Calculated properties

Ni(dmap)2 adsorbed on Ni/Si-terminated NiSi(111) precovered with 1.3 dmap per nm², 1.54 nm² cell, dmap: 1-dimethylamino-2-propoxide by optB88-vdW//rev-vdW-DF2 (remark: the same calculation in rev-vdW-DF2 missed its lab check on clean surfaces; an adsorbed state may be short-lived) -> weakening of adsorption relative to the clean surface (positive if weaker) 0.19 eV
Co(tmeda)Cl2 adsorbed on Si-terminated CoSi2(111) precovered with 6.1 I per nm², 1.49 nm² cell, tmeda: tetramethylethylenediamine by RPBE//rev-vdW-DF2 (remark: the same calculation in rev-vdW-DF2 missed its lab check on clean surfaces; an adsorbed state may be short-lived; the clean surface was searched harder than the layer; it binds differently on the clean surface) -> weakening of adsorption relative to the clean surface (positive if weaker) 1.25 eV
MoH2(EtCp)2 adsorbed on Mo(110) precovered with 9.1 O per nm², 1.75 nm² cell by optB88-vdW//rev-vdW-DF2 (remark: the same calculation in rev-vdW-DF2 missed its lab check on clean surfaces; an adsorbate's ring lies on the surface, and has nearly left its metal; it may split as it lands) -> weakening of adsorption relative to the clean surface (positive if weaker) 1.21 eV
AlI3 adsorbed on Al/Sc-terminated Al3Sc(111) precovered with 2.5 (MeCp) per nm², 2.03 nm² cell by rev-vdW-DF2 (remark: this method missed its lab check on clean surfaces; the surface itself rearranges; it may split as it lands; may include a further rebuilding of the surface; the clean surface's cell may differ in width) -> weakening of adsorption relative to the clean surface (positive if weaker) 0.91 eV
Ir(CH2CHCHCH2)Cp adsorbed on Ir(111) precovered with 1.9 (Cp) per nm², A = 1.61 nm² by RPBE//rev-vdW-DF2 (remark: the same calculation in rev-vdW-DF2 missed its lab check on clean surfaces; the layer has a lower arrangement that the search missed; it binds differently on the clean surface) -> weakening of adsorption relative to the clean surface (positive if weaker) 0.15 eV
Mo(N(CH3)2)4 adsorbed on Si-terminated tetragonal MoSi2(112) precovered with 6.1 Cl per nm², A = 1.65 nm² by RPBE//rev-vdW-DF2 (remark: the same calculation in rev-vdW-DF2 missed its lab check on clean surfaces; the surface itself rearranges; includes a transfer of charge that depends on the cell, and is probably overstated; an adsorbed state may be short-lived; the search may have missed a lower arrangement of the layer; may include a further rebuilding of the surface; the clean surface was searched harder than the layer; it binds differently on the clean surface) -> weakening of adsorption relative to the clean surface (positive if weaker) -0.19 eV
Rh(C2H4)2(acac) adsorbed on the (111) facet of rhodium precovered with 5.1 C2H5 per square nanometre, 1.57 nm² cell, acac: acetylacetonate by rev-vdW-DF2 (remark: this method missed its lab check on clean surfaces; it may split as it lands; it binds differently on the clean surface) -> weakening of adsorption relative to the clean surface (positive if weaker) 1.77 eV
NiCp(NO) adsorbed on Al/Ni-terminated NiAl(110) precovered with 3.0 (Cp) per nm², A = 1.64 nm² by optB88-vdW//rev-vdW-DF2 (remark: the same calculation in rev-vdW-DF2 missed its lab check on clean surfaces; the clean surface's cell may differ in width) -> weakening of adsorption relative to the clean surface (positive if weaker) 0.30 eV
Al(CH3)2 adsorbed on Al-terminated RuAl(100) precovered with 3.1 (Cp) per nm², A = 1.61 nm² by r2SCAN+rVV10//rev-vdW-DF2 (remark: the same calculation in rev-vdW-DF2 missed its lab check on clean surfaces; an adsorbed state may be short-lived; the clean surface's cell may differ in width; it binds differently on the clean surface) -> weakening of adsorption relative to the clean surface (positive if weaker) 0.16 eV
(CH3)3CNH2 adsorbed on Ru(0001) precovered with 3.1 Me-amd per nm², 1.59 nm² cell, Me-amd: N,N'-dimethylacetamidinate by rev-vdW-DF2 (remark: this method missed its lab check on clean surfaces; the clean surface's cell may differ in width; it binds differently on the clean surface) -> weakening of adsorption relative to the clean surface (positive if weaker) 1.07 eV
Al(CH3)3/Al3Ti(110) (Al termination, CH3 precoverage 8.6 nm⁻²), A = 1.4 nm² by optB88-vdW//rev-vdW-DF2 (remark: the same calculation in rev-vdW-DF2 missed its lab check on clean surfaces; the surface itself rearranges; the layer rearranges into a lower form than its reference; an adsorbed state may be short-lived; it may split as it lands; the layer has a lower arrangement that the search missed; the layer is metastable; it binds differently on the clean surface) -> weakening of adsorption relative to the clean surface (positive if weaker) 0.28 eV
SiH2I2 adsorbed on Si-terminated Mo3Si(110) precovered with 14.8 F per nm², 1.35 nm² cell by rev-vdW-DF2 (remark: this method missed its lab check on clean surfaces; the surface itself rearranges; the layer rearranges into a lower form than its reference; an adsorbed state may be short-lived; it may split as it lands; may include a further rebuilding of the surface; it binds differently on the clean surface) -> weakening of adsorption relative to the clean surface (positive if weaker) 1.50 eV
cyclo[C(CHCH3)CHCHCHCH] adsorbed on Ru/Si-terminated CsCl-type RuSi(110) precovered with 12.3 Si per nm², A = 0.97 nm² by optB88-vdW//rev-vdW-DF2 (remark: the same calculation in rev-vdW-DF2 missed its lab check on clean surfaces; the clean surface was searched harder than the layer) -> weakening of adsorption relative to the clean surface (positive if weaker) 0.00 eV
NiCl2 adsorbed on I-precovered (6.1 nm⁻²) Si-terminated NiSi2(111), A = 1.15 nm² by optB88-vdW//rev-vdW-DF2 (remark: the same calculation in rev-vdW-DF2 missed its lab check on clean surfaces; a bond is so stretched that an adsorbate may be little more than its pieces; it may split as it lands) -> weakening of adsorption relative to the clean surface (positive if weaker) 0.25 eV
SiH3N(CH3)2 adsorbed on Si-terminated TaSi2(10-12) precovered with 7.9 CH3O per nm², 1.53 nm² cell by r2SCAN+rVV10//rev-vdW-DF2 (remark: the same calculation in rev-vdW-DF2 missed its lab check on clean surfaces; the surface itself rearranges; the layer rearranges into a lower form than its reference; an adsorbed state may be short-lived; it may split as it lands; the layer has a lower arrangement that the search missed; the search may have missed a lower arrangement of the layer; may include a further rebuilding of the surface; it binds differently on the clean surface) -> weakening of adsorption relative to the clean surface (positive if weaker) 1.48 eV
WF6 adsorbed on Si-terminated tetragonal WSi2(112) precovered with 4.8 CH3 per nm², 1.24 nm² cell by optB88-vdW//rev-vdW-DF2 (remark: the same calculation in rev-vdW-DF2 missed its lab check on clean surfaces; it binds differently on the clean surface) -> weakening of adsorption relative to the clean surface (positive if weaker) 0.48 eV